Computed values

Si2ON2 (Cmc21), C on N's site
functional: r²SCAN
distance from the C atom to its nearest neighbour, Si (charge +1): 1.83 Å
displacement of the C atom from the lattice site (charge +1): 0.05 Å

hexagonal MoSi₂, C at an interstitial site
functional: r²SCAN
remark: this charge state isn't settled
distance from the C atom to its nearest neighbour, Si (charge +2): 1.75 Å